{"compound": "hexagonal Ge1 Sc1 Zn1", "space_group": "#189", "method": "vdW-DF-C09", "formation energy per atom [eV/atom]": -0.59}
{"compound": "tetragonal C3 Nb1 Si2", "space_group": "#119", "method": "WC", "remark": "doubtful: it includes the strain energy of another functional's geometry", "formation energy per atom [eV/atom]": 0.08}